Calculated properties

compound & space group & system & theory & remark & result \\
\hline
KCO$_2$H & Cmcm & biaxial ε$_∥$ = +1%, (100) plane & HSE06 & - & theoretical smallest direct gap 6.172 eV; median energy of the optical transitions 14.66 eV; energy relative to the unstrained cell 0.087 meV/atom; mean in-plane stress, positive in tension 0.325 GPa \\
CuAl8 & I4/mmm & +2% biaxial strain in the (001) plane, other dimensions held & r2SCAN & doubtful & energy relative to the unstrained cell 9.119 meV/atom \\
In4S2SeTe & P1 & ordered, space group Cm, 30% unlike pairs & rev-vdW-DF2 & - & volume 29.9 Å³ per atom \\
Ti$_2$NbCr$_3$N$_6$ & P3m1 & - & TASK & - & magnetic moment 0.64 μB per atom \\
Mo$_{13}$Nb$_3$ & Amm2 & - & HSE06 & - & volume 15.8 Å³ per atom \\
Gd$_3$O$_2$F$_4$ & I4/mmm & - & r2SCAN & - & theoretical band gap 0.00 eV \\
Cs$_2$SiH$_6$ & Fm-3m & +2% uniaxial deformation along [001], cell otherwise fixed & PBEsol & - & electron effective mass 0.43 electron masses \\
Al$_4$GaP$_5$ & I-4m2 & - & HSE06 & doubtful: the result may have an error that comes from the set-up or the analysis & Young's modulus (Hill average) 130.0 GPa; elastic constant C11 159.0 GPa; elastic constant C12 23.99 GPa; elastic constant C13 59.97 GPa \\
TiCoCu$_2$Se$_4$ & I-42m & - & LDA & - & magnetic moment 0.37 μB per atom \\
Ru$_3$NiPt$_2$ & R3m & lattice fixed to that of Pt$_2$NiAl$_3$ & optB86b-vdW & - & density of states within about 0.2 eV of the Fermi level 1.240 states/eV per atom \\
C8H24Cl2CuN4O8 & P-1 & - & PBEsol & doubtful: the cells may be in different spin or electronic states, so their differences needn't come from the stated change & theoretical band gap 1.69 eV \\
In$_3$MnSr & Pm-3m & - & PBE0-1/3 & - & magnetic moment 0.00 μB per atom \\